[PBEsol+D3(BJ)] zinc-blende GaAs [F-43m], (110) surface, 10.0 Å film: conduction band minimum below the vacuum level = 4.25 eV; vs measured: electron affinity 4.07 eV (single crystal, (110) face, photoelectric threshold minus gap)
[r²SCAN] TiP-type hafnium phosphide, substitutional C on the P site (C_P) (site 2 of 2), 1 of 16 replaced: a = 3.640 Å, lattice constant c = 12.30 Å, average nearest-neighbor distance at the 6-coordinate dopant site = 2.358 Å, volume change per atom = -1.768 %
[SevenNet-0 (machine-learned potential)] InGa3P2As2 [Fmm2]: G_Hill = 27.80 GPa, Young's modulus (Voigt–Reuss–Hill average) = 72.96 GPa, mixing enthalpy with respect to P-4m2 In2PAs and P-4m2 Ga2PAs = 9.855 meV per atom, Poisson's ratio from the Hill-averaged bulk and shear moduli = 0.312, theoretical Vickers hardness (H_v, empirical model) = 4.198 GPa, polycrystalline longitudinal elastic wave velocity v_l = 4.628 km s⁻¹
[PBE0] zirconia [P42/nmc], substitutional vanadium on the Zr site, 1 of 8 replaced (remark: doubtful): calculated largest gap near E_F = 3.523 eV; vs measured: undoped ZrO2 (tetragonal, P42/nmc): band gap 5.8 eV
[r²SCAN] C1 N2 Ta3(010) [Imm2], 13.5 Å thick (remark: doubtful: it includes the strain energy of another functional's geometry): surface formation energy = 3.66 J/m2
[LDA] Pb4CdSnTe6 [P-3m1], Sb substituting for Pb (site 2 of 2), 1 in 12 (remark: doubtful: it includes the strain energy of another functional's geometry): ΔE_sub = 1.14 eV
[SevenNet-0 (machine-learned potential)] ordered Zn0.75Cd0.25O [P-43m]: heat of formation = -1.34 eV/atom
[LDA] C1 Ge2 Si3(100) [I-4m2], 7.2 Å thick (remark: doubtful: it includes the strain energy of another functional's geometry): surface formation energy = 1.20 J/m2